{"formula": "native tungsten oxide, modeled as amorphous WO₃ with 4.1 OH groups per nm², relative to amorphous SiO₂ with 4.1 OH groups per nm²", "case": "initial uptake of dicarbonyl(cyclopentadienyl)(ethyl)ruthenium with no inhibitor, precursor at 10 Pa", "xc": "transition-state theory on rev-vdW-DF2//r2SCAN+rVV10 (no better than guessing on published processes)", "remark": "this method missed its lab check on sticking probabilities; first steps on ideal surfaces, not a film's selectivity; one patch of a glass that a learned potential made; the slab has a lower form; this approach missed its lab check on selectivity; uptake on SiO2 is rough; uptake on oxidised W may be too low", "log10 of the uptake rate on oxidised W over that on SiO2 (150 °C)": 1.3, "log10 of the uptake rate on oxidised W over that on SiO2 (250 °C)": 1.1, "log10 of the uptake rate on oxidised W over that on SiO2 (350 °C)": 0.9}
{"formula": "gas-phase dissociative ionization e⁻ + Hnacnac → CH3NHCCHC(CH3)NCH3⁺ + CH3 + 2 e⁻", "case": "parent molecule: N,N'-dimethyl-2,4-pentanediimine (enamine)", "xc": "PBE0-D3(BJ)//ωB97X-D3(BJ)", "thermochemical threshold energy at 0 K [eV]": 10.17}
{"formula": "CH₂CHCHCH₂/Ir(111)", "xc": "r2SCAN+rVV10//rev-vdW-DF2", "remark": "the same calculation in rev-vdW-DF2 missed its lab check on binding energies", "harmonic free energy of adsorption at 10 Pa (200 °C) [eV]": -1.38, "harmonic free energy of adsorption at 10 Pa (300 °C) [eV]": -1.09, "harmonic free energy of adsorption at 10 Pa (400 °C) [eV]": -0.80}
{"formula": "Ni-Al compound Ni₅Al₃", "sg": "Cmmm", "case": "(101) top surface, current in that plane and perpendicular to [010], single crystal with fully diffuse surfaces, with the a axis shorter than b", "xc": "r2SCAN + a Boltzmann size-effect model", "remark": "not checked against measurements; its bulk resistivity comes from a calculation that missed its lab check", "square-wire resistivity at 295 K (5 nm wide) [μΩ cm]": 28.3, "square-wire resistivity at 295 K (10 nm wide) [μΩ cm]": 19.8, "square-wire resistivity at 295 K (20 nm wide) [μΩ cm]": 15.2}
{"formula": "Be–Cd pair (neutral atoms, isolated)", "case": "lowest electronic state found", "xc": "scalar-relativistic r2SCAN", "energy of the next electron configuration found above the lowest (1.3 Å apart) [eV]": 0.66, "energy of the next electron configuration found above the lowest (1.4 Å apart) [eV]": 0.58, "energy of the next electron configuration found above the lowest (1.5 Å apart) [eV]": 0.47, "energy of the next electron configuration found above the lowest (1.6 Å apart) [eV]": 0.34, "energy of the next electron configuration found above the lowest (1.8 Å apart) [eV]": 0.03, "energy of the next electron configuration found above the lowest (2 Å apart) [eV]": 0.31}
{"formula": "alpha-quartz SiO2", "sg": "P3221", "case": "interstitial H, in the lowest form on its migration path", "xc": "HSE06 hybrid DFT", "remark": "not checked against measurements", "lowest principal value of the elastic dipole (positive if it expands the crystal) (charge +1, Fermi level at the valence band top) [eV]": -1.3, "middle principal value of the elastic dipole (positive if it expands the crystal) (charge +1, Fermi level at the valence band top) [eV]": 0.2, "highest principal value of the elastic dipole (positive if it expands the crystal) (charge +1, Fermi level at the valence band top) [eV]": 0.4}
{"formula": "bare Mo(110)", "case": "reaction Mo(C6H6)2 → C12H11Mo* + H* (by C-H scission) at a full inhibitor layer of butanethiol (bound by BuSH → C4H9S* + ½ H2; 5.9 per nm²), less one molecule per cell,, 1.54 nm² cell, gas at 10 Pa", "xc": "transition-state theory on r2SCAN+rVV10", "remark": "not checked against measurements; a spectator ligand has slipped on or left its metal; a structure isn't fully relaxed; assumes that the H is carried off; with estimated vibrations", "log10 of the net rate per site in s⁻¹, ignoring competing reactions (150 °C)": -29.0, "log10 of the net rate per site in s⁻¹, ignoring competing reactions (250 °C)": -23.7, "log10 of the net rate per site in s⁻¹, ignoring competing reactions (350 °C)": -20.0}
{"formula": "threefold-coordinated Ge with two Si and one Ge neighbours and an unpaired dangling bond, near SiO₂ on relaxed Si₀.₅Ge₀.₅(001)", "case": "0.9 Å into the Si0.5Ge0.5 from interface 1, total charge 0, reaction: Ge• + H2O → Ge-OH + H", "xc": "HISS + transition-state theory with a kT/h prefactor", "remark": "one path at one site in one model; the released atom ends up bonded, not free; not checked against measurements", "log10 of the zero-point-corrected forward rate per second (at 125 °C)": 0.1, "log10 of the zero-point-corrected forward rate per second (at 400 °C)": 5.6}
{"formula": "wurtzite-structure AlN containing 12.5 at.% zinc and 4.17 at.% tungsten relative to total cations", "case": "stress-free, one quasi-random Al40Zn6W2N48 cell, single domain", "xc": "r2SCAN+rVV10", "remark": "not checked against measurements", "piezoelectric constant e33 [C/m²]": 1.57, "piezoelectric constant e31 [C/m²]": -0.56, "piezoelectric constant e15 [C/m²]": -0.29, "piezoelectric constant e31,f of a clamped film [C/m²]": -1.09}
{"formula": "Ir cluster of 4 atoms on the hydroxylated α-Al₂O₃(0001) surface, with 15.3 bridging OH per nm²", "case": "unreacted with the surface", "xc": "rev-vdW-DF2", "remark": "the same calculation in r2SCAN+rVV10 missed its lab check; the flat form isn't level", "energy of the heaped or upright form less the flat-lying form [eV]": -0.74}
{"formula": "W(100) without adsorbates", "case": "one impact of a neutral 15 eV He atom, incident along the normal, on a line that passes 1.46 Å from W at the top and 1.59 Å from W at the top, slab at 0 K, depths below the host's highest atom, negative above it", "xc": "r2SCAN molecular dynamics", "remark": "one trajectory, not a mean", "depth of the projectile (at 0.5 fs) [Å]": -3.17, "depth of the projectile (at 2.9 fs) [Å]": -2.52, "depth of the projectile (at 5.4 fs) [Å]": -1.87, "depth of the projectile (at 7.9 fs) [Å]": -1.22, "depth of the projectile (at 10.5 fs) [Å]": -0.58, "depth of the projectile (at 13.6 fs) [Å]": 0.05}
{"formula": "amorphous Si₃N₄ with 4.3 NH₂ and 4.3 NH per 100 Å² of surface", "case": "reaction N-H* + WCl5 → N-WCl4* + HCl, 1.16 nm² cell, gas at 10 Pa", "xc": "transition-state theory on optB88-vdW//r2SCAN+rVV10", "remark": "r2SCAN+rVV10 missed its lab check on sticking probabilities; includes a surface proton's move; its edge-sharing tetrahedra may be unusually reactive; one patch of a glass that a learned potential made; other bonds change too; the slab has a lower form", "log10 of the net rate per site in s⁻¹, ignoring competing reactions (150 °C)": 3.8, "log10 of the net rate per site in s⁻¹, ignoring competing reactions (250 °C)": 4.1, "log10 of the net rate per site in s⁻¹, ignoring competing reactions (350 °C)": 4.0, "log10 of the net rate per site in s⁻¹, ignoring competing reactions (450 °C)": 4.0}
{"formula": "clean Ta(110) single-crystal surface", "case": "ordered monolayer of the carboxylic acid C13H26O2 (R-COOH → RCOO* + ½ H2, R = dodecyl), 3.72 molecules per nm², 2 per cell", "xc": "rev-vdW-DF2", "remark": "not checked against measurements", "work function of the uncoated surface [eV]": 5.06}
{"formula": "F–Rb pair (neutral atoms, isolated)", "case": "lowest electronic state found, classical scattering by the repulsive part of the potential, by centre-of-mass energy", "xc": "scalar-relativistic ωB97M-V", "remark": "not checked against measurements", "momentum-transfer cross section (at 100 eV) [Å²]": 2.76, "momentum-transfer cross section (at 300 eV) [Å²]": 1.66, "momentum-transfer cross section (at 1000 eV) [Å²]": 0.812, "momentum-transfer cross section (at 3000 eV) [Å²]": 0.363}
{"formula": "amorphous multicomponent oxide with In, Ga and Zn cations in a mole ratio of 2:1:1", "case": "H atom (of a hydroxyl; nearest O at 1.004 and 1.69 Å; its O has Ga at 1.87 Å (which has 4 O), Ga at 1.92 Å (5 O)) at an O vacancy holding two H (charge +2; as one H on metal and a hydroxyl; the missing O was bonded to 2 Ga and 1 Zn; nearest metals Ga at 1.8 Å, Ga at 1.9 Å, Zn at 2.1 Å, Ga at 2.5 Å and Ga at 3.7 Å)", "xc": "LAK on r2SCAN geometries", "remark": "such values missed their lab check, which had only other elements; a learned potential made the glass", "quadrupole coupling C_Q of ²H [MHz]": 0.186, "field-gradient asymmetry η": 0.09}
{"formula": "Ta(CH₃OH)(NH₂)* dissociation into Ta(NH₂)* + CH₃OH* on the nitrogen-terminated (101̄1) surface of ε-TaN", "xc": "rev-vdW-DF2", "remark": "this method puts whole depositions too far uphill", "reaction energy (each species adsorbed separately) [eV]": -0.15}
{"formula": "gas-phase dissociation BMe2⁻ → BMe + CH3⁻", "xc": "ωB97M-V//ωB97X-D3(BJ)", "remark": "not checked against measurements", "dissociation energy at 0 K [eV]": 3.12}
{"formula": "BaPt2Cd4", "sg": "P42/mnm", "case": "r2SCAN structure", "xc": "PBEsol + Boltzmann transport with a constant relaxation time", "remark": "the same calculation in r2SCAN missed its lab check on Hall coefficients for a constant mean free path", "ordinary weak-field Hall coefficient at 295 K (negative if electron-like) (field along a) [×10⁻¹⁰ m³/C]": 1.80, "ordinary weak-field Hall coefficient at 295 K (negative if electron-like) (field along c) [×10⁻¹⁰ m³/C]": 4.19, "ordinary weak-field Hall coefficient at 295 K (negative if electron-like) (averaged over directions) [×10⁻¹⁰ m³/C]": 2.60}
{"formula": "polar o-phase HfO₂ (Pca2_1) doped with La on 6.25% of cation sites, with 1.56% of the O sites vacant for charge compensation and a further 1.56% vacant uncompensated", "case": "stress-free, one quasi-random Hf30La2O62 cell", "xc": "DFT-LDA", "remark": "not checked against measurements", "lattice constant a [Å]": 5.204, "lattice constant b [Å]": 4.995, "lattice constant c [Å]": 5.035}
{"formula": "a free-standing (100) film of 12 cation layers cut from tetragonal (P42/nmc) HfO2", "case": "indexed on a 3.6 × 3.6 × 5.2 Å cell, bare", "xc": "r2SCAN on r2SCAN+rVV10 geometries", "remark": "not checked against measurements; it may have no barrier to the lower form; only metastable", "surface energy (mean of both faces) [J/m2]": 1.6, "energy relative to the bulk monoclinic (P21/c) phase [meV per cation]": 448.7, "magnitude of the difference between its faces' vacuum levels [eV]": 0.97}
{"formula": "HZO", "sg": "Pc", "case": "substitutional Y impurity at the Hf site, net spin 1 μB at charge 0 and 0 μB at charge -1", "xc": "r2SCAN meta-GGA", "remark": "the same atoms are lower as another defect; such values missed their lab check", "effective phonon energy (charge 0, along the 0/-1 configuration coordinate) [meV]": 22, "relaxation energy (charge -1, from the geometry of charge 0) [eV]": 0.97, "Huang Rhys factor (charge -1, from the geometry of charge 0)": 26, "effective phonon energy (charge -1, along the 0/-1 configuration coordinate) [meV]": 30, "emission width at 0 K (electron capture at charge 0) [eV]": 0.54}
{"formula": "a free-standing (10-10) film of 2 cation layers cut from wurtzite (P63mc) GaN", "case": "bare", "xc": "r2SCAN+rVV10", "remark": "not checked against measurements; the film left that phase as it relaxed, and what it became depends on the search", "excess stress per face along the cell's 3.19 Å edge (positive if tensile) [N/m]": -2.85, "excess stress per face perpendicular to the cell's 3.19 Å edge (positive if tensile) [N/m]": -5.01, "magnitude of the shear excess stress per face along the cell's 3.19 Å edge [N/m]": 0.00}
{"formula": "amorphous multicomponent oxide with In, Ga and Zn cations in a mole ratio of 1:1:2", "case": "Ga atom (neighbours O at 1.77, 1.83, 1.86 and 2.06 Å; nearest metal Ga at 2.74 Å; 3.21 Å from the defect) at an O vacancy (charge +2; the missing O was bonded to 2 Ga and 1 Zn; nearest metals Zn at 1.9 Å, Ga at 2.2 Å, Zn at 2.5 Å, Zn at 2.6 Å and Ga at 2.9 Å)", "xc": "HSE06 ΔSCF on r2SCAN geometries", "remark": "not checked against measurements; a learned potential made the glass; includes a lasting rearrangement of the glass; without the cell's charged background, about 0.2 eV higher per unit of positive charge", "core-level Ga 2p binding-energy shift (relative to its element's mean in the defect-free film) [eV]": 0.29}
{"formula": "a-InGaO (In:Ga = 1:2)", "case": "O atom (of a hydroxyl; neighbours In at 2.13 Å (which has 6 O), In at 2.19 Å (5 O), In at 2.30 Å (6 O); H at 1.000 Å; 1.0 Å from the defect) at interstitial H (charge +1; as a hydroxyl; nearest metals Ga at 2.5 Å, In at 2.6 Å, In at 2.6 Å, In at 2.9 Å and In at 2.9 Å)", "xc": "HSE06 on r2SCAN geometries", "remark": "such values missed their lab check; a learned potential made the glass; includes a lasting rearrangement of the glass", "quadrupole coupling C_Q of ¹⁷O [MHz]": -4.62, "field-gradient asymmetry η": 0.87}